First-principles data

At the r2SCAN meta-GGA level, an In atom (bonded to 5 O; 3.74 Å from the defect) at an O vacancy holding one H (charge +1; as H on metal; the missing O was bonded to 1 In, 1 Ga and 1 Zn; nearest metals Ga at 1.5 Å, Zn at 2.4 Å, In at 3.3 Å, Zn at 3.4 Å and Zn at 3.4 Å) in a-InGaZnO4 at a low density of 5.24 g/cm³ (remark: such values missed their lab check, which had only other elements; a learned potential made the glass) shows a ¹¹⁵In NQCC (C_Q) of 216 MHz and a quadrupole asymmetry parameter η of 0.79.